Q: What does RPBE-D3(0) on r²SCAN+rVV10 geometries give for one HF molecule on free-standing graphene with a divacancy whose 4 rim atoms are replaced by O (remark: r2SCAN+rVV10 missed its lab check on the few such cases measured; partly strain, at r2SCAN+rVV10's lattice constant)?
A: The permeation TS energy (gas-phase reference) is 3.30 eV and the energy barrier E_b for crossing the membrane from the physisorption well is 3.58 eV.

Q: What does HSE06-D3(BJ) on r²SCAN+rVV10 geometries give for one Ne atom on free-standing monolayer 1H-MoS2 with one Mo vacancy (remark: r2SCAN+rVV10 missed its lab check on the few such cases measured; partly strain, at r2SCAN+rVV10's lattice constant)?
A: The permeation TS energy (gas-phase reference) is 2.23 eV, the energy barrier E_b for crossing the membrane from the physisorption well is 2.28 eV and the energy needed to climb from the intrapore minimum to the highest point on the way through is 0.62 eV.

Task: estimate the RPBE-D3(0) on r²SCAN+rVV10 geometries result for one H2O molecule on free-standing pristine hexagonal bilayer SiO2 (remark: r2SCAN+rVV10 missed its lab check on the few such cases measured; partly strain, at r2SCAN+rVV10's lattice constant).
Answer: permeation TS energy (gas-phase reference) 0.346 eV, energy barrier E_b for crossing the membrane from the physisorption well 0.514 eV and energy needed to climb from the intrapore minimum to the highest point on the way through 0.56 eV

Q: What does RPBE-D3(0) on r²SCAN+rVV10 geometries give for one HF molecule on free-standing monolayer h-BN with a divacancy (remark: r2SCAN+rVV10 missed its lab check on the few such cases measured; bonds of the sheet break open; one such state, which may not be the lowest)?
A: The energy relative to the free gas (dissociated and chemisorbed) is -4.45 eV.

Q: What does rev-vdW-DF2 on r²SCAN+rVV10 geometries give for one H2O molecule on free-standing monolayer 1H-MoS2 with two S vacancies, one in each face and as close as they can be (remark: r2SCAN+rVV10 missed its lab check on the few such cases measured; one such state, which may not be the lowest)?
A: The energy relative to the free gas (dissociated and chemisorbed) is -1.60 eV.

Task: estimate the r²SCAN+rVV10 result for one He atom on free-standing monolayer h-BN with a single B vacancy (remark: r2SCAN+rVV10 missed its lab check on the few such cases measured).
Answer: permeation TS energy (gas-phase reference) 1.82 eV, ΔE_ads in the physisorption well (negative when bound) -0.014 eV and energy barrier E_b for crossing the membrane from the physisorption well 1.83 eV

Q: What does r²SCAN+rVV10 give for one Ne atom on free-standing monolayer h-BN with a four-atom hole (one N and its three neighbours) whose 6 rim atoms each carry one H (remark: r2SCAN+rVV10 missed its lab check on the few such cases measured)?
A: The permeation TS energy (gas-phase reference) is 0.42 eV, the ΔE_ads in the physisorption well (negative when bound) is -0.075 eV and the energy barrier E_b for crossing the membrane from the physisorption well is 0.49 eV.

Task: estimate the HSE06-D3(BJ) on r²SCAN+rVV10 geometries result for an isolated Ne atom on a free-standing pristine graphene sheet (remark: r2SCAN+rVV10 missed its lab check on the few such cases measured; bonds of the sheet break open; partly strain, at r2SCAN+rVV10's lattice constant).
Answer: permeation TS energy (gas-phase reference) 16.29 eV and energy barrier E_b for crossing the membrane from the physisorption well 16.32 eV